DFT results

1. Cs2AgSeCl (Cmc21): optB86b-vdW volume 34.0 Å³/atom